Formula & Symmetry & Functional & Hole mass (along a) [m_e] & Hole mass (along b) [m_e] & Hole mass (normal to the ab plane) [m_e] \\
\hline
Na3Mg2SbS6 & C2/m & r2SCAN & 0.86 & 1.0 & 6.7 \\